Computed values

When I incorporated on the Se sublattice (site 5 of 6) in S2 Se6 Ta1 W3 (space group Pm) (1/12 substitution) is calculated with r2SCAN+rVV10+SOC, the electronic DOS in a window of about ±0.4 eV centered on the Fermi energy is 0.293 states/eV per atom.
We ran DFT-PBEsol on neutral antisite Ca on the Zn sublattice in Ca1 La1 Zn1 (space group I4mm) (27-atom simulation cell) and found that its electronic DOS in a window of about ±0.4 eV centered on the Fermi energy is 1.056 states/eV per atom.
We ran DFT-PBEsol on the (110) surface of FeCo4Al5 (space group P4/mmm) (6.0 Å film) and found that its specific surface energy is 2.45 J/m2.
When Al2 Cu2 Ni1 (space group Cm) is calculated with hybrid DFT (HSE06) (remark: doubtful: it includes the strain energy of another functional's geometry), the ΔEf is -0.33 eV per atom.
When the (10-10) surface of Ti3N (space group R-3c) (7.3 Å film) is calculated with hybrid DFT (HSE06), the E_vac − EF is 3.15 eV.
When a (110) film of AuZn2Ga (about 7 Å thick) is calculated with DFT-PBEsol, the E_vac − EF is 4.49 eV.
When Te incorporated on the Ga sublattice in wurtzite GaAs (space group P63mc) (1/18 substitution) is calculated with r2SCAN+D3(BJ), the total spin moment per cell is 1 Bohr magnetons and the largest on-site spin moment is 0.245 Bohr magnetons.
We ran OFR2 on Y5TeSe5 (space group C2/m) (remark: doubtful: it includes the strain energy of another functional's geometry) and found that its ΔEf is -1.89 eV per atom.
When Hg2 In3 Li3 S2 Se6 (space group P1) is calculated with HISS, the computed energy band gap is 2.27 eV.
We ran DFT (r2SCAN) on neutral antisite Ti on the Ni sublattice in Al2 Cu2 Ni1 Pt1 Ti2 (space group P-4m2) (32-atom simulation cell) and found that its mean radial displacement of the defect's first coordination shell (positive outward) is 0.089 angstrom and its maximum host-atom displacement Δr_max is 0.112 angstrom.
We ran DFT-PBEsol on In3 Os1 (space group P42/mnm) and found that its strong-absorption onset (α = 10 μm⁻¹) is 0.978 eV, its R(589 nm) is 45.64 %, its refractive index at 589 nm is 4.603, its 589 nm extinction coefficient is 1.575, its refractive index at 193 nm is 0.909 and its 193 nm extinction coefficient is 2.519.
When Hg1 S2 Se2 Zn3 (space group C2) is calculated with DFT-PBEsol, the polycrystalline longitudinal elastic wave velocity vl is 4.202 km/s, the isotropic aggregate VS is 2.132 km/s and the elastic-constant Debye temperature TD is 253.1 K.
We ran DFT (r2SCAN) on the (010) At1 Ba2 N2 surface (space group C2/c) (8.8-Å-thick slab) and found that its specific surface energy is 0.41 J/m2.
When K substituting for Ba in BaLa2S4 (space group I-42d) (1 in 4) is calculated with WC (remark: doubtful), the total spin moment per cell is 0.376 Bohr magnetons and the largest on-site spin moment is 0.038 Bohr magnetons.
We ran DFT-PBEsol on Hf2 N6 Y1 Zr3 (space group P-1) and found that its electronic DOS in a window of about ±0.4 eV centered on the Fermi energy is 0.298 states/eV per atom.
When Pb incorporated on the In sublattice in Au1 Cu4 In1 (space group F-43m) (1/4 substitution) is calculated with DFT (LDA) (remark: doubtful: it includes the strain energy of another functional's geometry), the energy of substitution is 0.84 eV.